DFT results

Task: estimate the MS-B86bl result for a neutral S vacancy (site 2 of 2) in Mn2CrGeS6 (R3) (30-atom cell, from the pure elements) (remark: doubtful: it includes the strain energy of another functional's geometry).
Answer: ΔE_f 0.56 eV

Q: What does r2SCAN+D4 give for a neutral Ga antisite on the P site (next to 2 Ga and 2 In) in ordered In0.75Ga0.25P0.375As0.625 (No. 1) (32-site supercell, all Δμ = 0 relative to the elemental phases)?
A: The ΔE_f is 2.12 eV.

Q: What does MACE-MPA-0 (machine-learned potential) give for a neutral Co vacancy in NbFeCo4 (F-43m) (24-atom cell, from the pure elements)?
A: The ΔE_f is 1.62 eV.

Q: What does r2SCAN+rVV10 give for a neutral Mg monovacancy (site 1 of 2) in Mg3Pb4S7 (No. 166) (42-site supercell, all Δμ = 0 relative to the elemental phases) (remark: doubtful: it includes the strain energy of another functional's geometry)?
A: The ΔE_f is 4.30 eV.

Q: What does HSE give for a neutral Rh antisite on the Al site (site 2 of 3) in MgRh4Al3 (No. 123) (32-site supercell, all Δμ = 0 relative to the elemental phases) (remark: doubtful: it includes the strain energy of another functional's geometry)?
A: The ΔE_f is 3.79 eV.

Q: What does HSE give for a neutral Pt monovacancy in PtCu6 (No. 139) (platinum-rich, 35 atoms/cell) (remark: doubtful: it includes the strain energy of another functional's geometry)?
A: The ΔE_f is 1.54 eV.

Q: What does GGA-PBEsol give for a neutral Si monovacancy in TaSi2C3 (No. 119) (30-site supercell, all Δμ = 0 relative to the elemental phases)?
A: The ΔE_f is 3.88 eV.

Q: What does GGA-PBEsol give for a neutral Cr monovacancy in Ta5Cr (No. 65) (tantalum-rich, 24 atoms/cell)?
A: The ΔE_f is 2.81 eV.

Q: What does r²SCAN give for a neutral Cu antisite on the Ge site in Cu2GeSTe2 (No. 8) (30-site supercell, all Δμ = 0 relative to the elemental phases)?
A: The ΔE_f is 0.14 eV.

Q: What does GGA-PBEsol give for a neutral Hf monovacancy in HfPd2Si2 (No. 139) (25-site supercell, all Δμ = 0 relative to the elemental phases)?
A: The ΔE_f is 3.10 eV.

Q: What does vdW-DF3-opt2 give for a neutral Cd monovacancy (site 1 of 6) in ordered CdS0.875Se0.125 (No. 25) (32-site supercell, all Δμ = 0 relative to the elemental phases) (remark: doubtful: it includes the strain energy of another functional's geometry)?
A: The ΔE_f is 3.68 eV.

Task: estimate the r2SCAN+SOC result for a neutral C interstitial in TaRu2Pt (P4/mmm) (32-atom cell, from the pure elements) (remark: doubtful: it includes the strain energy of another functional's geometry).
Answer: ΔE_f 0.15 eV

Task: estimate the r2SCAN+rVV10 result for a neutral Pb monovacancy in RbPb2Br5 (No. 140) (32-site supercell, all Δμ = 0 relative to the elemental phases).
Answer: ΔE_f 4.44 eV

Task: estimate the GGA-PBEsol result for a neutral Cu vacancy (12-fold site) in SrCu12 (C2/m) (26-atom cell, Cu-rich).
Answer: ΔE_f 1.00 eV

Q: What does optB86b-vdW give for a neutral Sn antisite on the Au site in Zr6AuSn (No. 200) (32-site supercell, all Δμ = 0 relative to the elemental phases) (remark: doubtful: it includes the strain energy of another functional's geometry)?
A: The ΔE_f is -0.02 eV.

Task: estimate the HSE result for a neutral O vacancy (site 4 of 6) in KZnB3O6 (P-1) (44-atom cell, from the pure elements).
Answer: ΔE_f 6.07 eV

Task: estimate the OFR2 result for a neutral C interstitial in Ta4Cr9 (R-3m) (52-atom cell, Cr-rich) (remark: doubtful: it includes the strain energy of another functional's geometry).
Answer: ΔE_f 0.10 eV

Q: What does GGA-PBEsol give for a neutral Sc vacancy in Sc2CrSbO8 (Cmmm) (24-atom cell, from the pure elements) (remark: doubtful)?
A: The ΔE_f is 12.19 eV.

Task: estimate the GGA-PBEsol result for a neutral Al monovacancy in LaAlTa2O8 (No. 8) (48-site supercell, all Δμ = 0 relative to the elemental phases).
Answer: ΔE_f 9.21 eV

Q: What does GGA-PBEsol give for a neutral Pd monovacancy (site 2 of 5) in MnPd14Au (No. 123) (32-site supercell, all Δμ = 0 relative to the elemental phases)?
A: The ΔE_f is 1.26 eV.

Task: estimate the PET-MAD-S 1.6 (machine-learned potential) result for neutral interstitial In in In2GaTe3 (No. 164) (24-site supercell, all Δμ = 0 relative to the elemental phases).
Answer: ΔE_f 1.26 eV

Q: What does GGA-PBEsol give for a neutral Zn-on-Sr antisite (3-fold site) in Sr2ZnAsBi (P21/m) (30-atom cell, from the pure elements) (remark: doubtful: it relaxed to a cell whose proportions differ from the given one's by over 8%)?
A: The ΔE_f is 2.44 eV.

Q: What does PBEsol+D3(BJ) give for neutral interstitial Zn in ordered Hg0.2Zn0.8S (No. 82) (40-site supercell, all Δμ = 0 relative to the elemental phases) (remark: doubtful: it includes the strain energy of another functional's geometry)?
A: The ΔE_f is 2.18 eV.

Q: What does GGA-PBEsol give for a neutral Cl monovacancy (2-fold site) in Cd3AsCl2Br (No. 6) (28-site supercell, all Δμ = 0 relative to the elemental phases)?
A: The ΔE_f is 2.85 eV.

Q: What does BEEF-vdW give for a neutral Zn monovacancy in Zr2Cu2Zn (No. 127) (30-site supercell, all Δμ = 0 relative to the elemental phases) (remark: doubtful: it includes the strain energy of another functional's geometry)?
A: The ΔE_f is 2.58 eV.

Task: estimate the MACE-MPA-0 (machine-learned potential) result for a neutral Ti vacancy (site 4 of 5) in Ti5V3C4 (Cm) (36-atom cell, from the pure elements).
Answer: ΔE_f 3.94 eV

Q: What does GGA-PBEsol give for a neutral O vacancy (site 1 of 3) in Mg3ZnO4 (Imm2) (32-atom cell, from the pure elements)?
A: The ΔE_f is 5.02 eV.

Task: estimate the DFT-LDA result for a neutral Al monovacancy (site 3 of 3) in Ca2YAl9 (No. 166) (48-site supercell, all Δμ = 0 relative to the elemental phases) (remark: doubtful: it includes the strain energy of another functional's geometry).
Answer: ΔE_f 1.13 eV

Q: What does PET-OMAD-S (machine-learned potential) give for a neutral Mg monovacancy in Mg2Pt5Cu (No. 139) (32-site supercell, all Δμ = 0 relative to the elemental phases)?
A: The ΔE_f is 3.10 eV.

Q: What does HSE give for a neutral Pd vacancy in PtPd3Cu3 (R-3) (28-atom cell, from the pure elements) (remark: doubtful: it includes the strain energy of another functional's geometry)?
A: The ΔE_f is 1.28 eV.

Q: What does MACE-MPA-0 (machine-learned potential) give for a neutral Sn-on-S antisite (next to 5 Pb) in Pb3SnS4 (Amm2) (24-atom cell, from the pure elements) (remark: doubtful: it includes the strain energy of another functional's geometry)?
A: The ΔE_f is 2.42 eV.

Task: estimate the SOGGA result for a neutral S monovacancy (site 2 of 5) in TaW3S5Se3 (No. 6) (24-site supercell, all Δμ = 0 relative to the elemental phases) (remark: doubtful: it includes the strain energy of another functional's geometry).
Answer: ΔE_f 3.74 eV